Simulation summary

Formula	Symmetry	Case	Method	Remark	Result
alpha-quartz germanium dioxide	P3121, no. 152	hafnium atom occupying a germanium lattice site next to a nitrogen atom occupying an oxygen lattice site, global-minimum configuration found for each charge state	HSE06	the pair may not be bound; the supercell may bias an open shell's anisotropy; not checked against measurements	lowest principal value of the elastic dipole (positive if it expands the crystal) (charge 0) 1.9 eV; middle principal value of the elastic dipole (positive if it expands the crystal) (charge 0) 4.4 eV; highest principal value of the elastic dipole (positive if it expands the crystal) (charge 0) 8.1 eV
4H-SiC	P63mc	vanadium (V, which isn't a vacancy) on Si's site next to interstitial C, in its lowest form at each charge	r2SCAN	the spin is unsure; not checked against measurements	lowest principal value of the elastic dipole (positive if it expands the crystal) (charge +1, Fermi level at the valence band top) 16.9 eV; middle principal value of the elastic dipole (positive if it expands the crystal) (charge +1, Fermi level at the valence band top) 16.9 eV; highest principal value of the elastic dipole (positive if it expands the crystal) (charge +1, Fermi level at the valence band top) 20.3 eV
ordered Hf0.5Zr0.5O2	Pc, no. 7	aluminum atom occupying a zirconium lattice site next to a fluorine atom occupying an oxygen lattice site, ordered alloy, lowest-energy configuration for each charge state	r2SCAN	not checked against measurements	lowest principal value of the elastic dipole (positive if it expands the crystal) (charge 0) -8.3 eV; middle principal value of the elastic dipole (positive if it expands the crystal) (charge 0) -3.9 eV; highest principal value of the elastic dipole (positive if it expands the crystal) (charge 0) 2.7 eV
ZB gallium arsenide	-	sulfur atom occupying an arsenic lattice site next to a hydrogen interstitial defect, global-minimum configuration found for each charge state	DD-r²SCAN	the pair may not be bound	lowest principal value of the elastic dipole (positive if it expands the crystal) (charge +2, Fermi level at the valence band top) 4.2 eV; middle principal value of the elastic dipole (positive if it expands the crystal) (charge +2, Fermi level at the valence band top) 4.7 eV; highest principal value of the elastic dipole (positive if it expands the crystal) (charge +2, Fermi level at the valence band top) 8.7 eV
hexagonal gallium nitride	-	beryllium atom occupying a gallium lattice site next to a phosphorus atom occupying a nitrogen lattice site, global-minimum configuration found for each charge state	DD-r²SCAN	not checked against measurements	lowest principal value of the elastic dipole (positive if it expands the crystal) (charge -1, Fermi level at the valence band top) 6.8 eV; middle principal value of the elastic dipole (positive if it expands the crystal) (charge -1, Fermi level at the valence band top) 9.2 eV; highest principal value of the elastic dipole (positive if it expands the crystal) (charge -1, Fermi level at the valence band top) 11.9 eV
cubic diamond (carbon)	-	substitutional magnesium next to substitutional silicon, global-minimum configuration found for each charge state	HSE06	-	lowest principal value of the elastic dipole (positive if it expands the crystal) (charge 0) 10.7 eV; middle principal value of the elastic dipole (positive if it expands the crystal) (charge 0) 60.8 eV; highest principal value of the elastic dipole (positive if it expands the crystal) (charge 0) 60.8 eV
alpha-alumina	R-3c, no. 167	yttrium atom occupying an aluminum lattice site next to an yttrium atom occupying an aluminum lattice site, global-minimum configuration found for each charge state	HSE06	the supercell may bias an open shell's anisotropy; not checked against measurements	lowest principal value of the elastic dipole (positive if it expands the crystal) (charge -1, Fermi level at the valence band top) 29.4 eV; middle principal value of the elastic dipole (positive if it expands the crystal) (charge -1, Fermi level at the valence band top) 51.6 eV; highest principal value of the elastic dipole (positive if it expands the crystal) (charge -1, Fermi level at the valence band top) 60.1 eV
BN	F-43m	Mg on B's site next to interstitial H, in its lowest form at each charge	DD-r²SCAN	not checked against measurements	lowest principal value of the elastic dipole (positive if it expands the crystal) (charge -2, Fermi level at the valence band top) 35.8 eV; middle principal value of the elastic dipole (positive if it expands the crystal) (charge -2, Fermi level at the valence band top) 36.8 eV; highest principal value of the elastic dipole (positive if it expands the crystal) (charge -2, Fermi level at the valence band top) 41.7 eV
zinc-blende AlAs	F-43m	Be on Al's site next to Be on Al's site, in its lowest form at each charge	HSEsol	the pair may not be bound; not checked against measurements	lowest principal value of the elastic dipole (positive if it expands the crystal) (charge -2, Fermi level at the valence band top) -10.4 eV; middle principal value of the elastic dipole (positive if it expands the crystal) (charge -2, Fermi level at the valence band top) -10.3 eV; highest principal value of the elastic dipole (positive if it expands the crystal) (charge -2, Fermi level at the valence band top) -10.2 eV
β-gallium oxide	C2/m, no. 12	beryllium atom occupying a gallium lattice site next to a magnesium atom occupying a gallium lattice site, global-minimum configuration found for each charge state	r2SCAN	the pair may not be bound; not checked against measurements	lowest principal value of the elastic dipole (positive if it expands the crystal) (charge -2, Fermi level at the valence band top) -4.9 eV; middle principal value of the elastic dipole (positive if it expands the crystal) (charge -2, Fermi level at the valence band top) -4.6 eV; highest principal value of the elastic dipole (positive if it expands the crystal) (charge -2, Fermi level at the valence band top) -1.9 eV
monoclinic ZrO2	P21/c	Al on Zr's site next to Sr on Zr's site, in its lowest form at each charge	r2SCAN	not checked against measurements	lowest principal value of the elastic dipole (positive if it expands the crystal) (charge -3, Fermi level at the valence band top) 1.2 eV; middle principal value of the elastic dipole (positive if it expands the crystal) (charge -3, Fermi level at the valence band top) 8.0 eV; highest principal value of the elastic dipole (positive if it expands the crystal) (charge -3, Fermi level at the valence band top) 25.9 eV
α-quartz SiO2	P3221	Zr on Si's site next to Zr on Si's site, in its lowest form at each charge	DD-r²SCAN	the pair may not be bound; not checked against measurements	lowest principal value of the elastic dipole (positive if it expands the crystal) (charge 0) 5.0 eV; middle principal value of the elastic dipole (positive if it expands the crystal) (charge 0) 5.9 eV; highest principal value of the elastic dipole (positive if it expands the crystal) (charge 0) 16.8 eV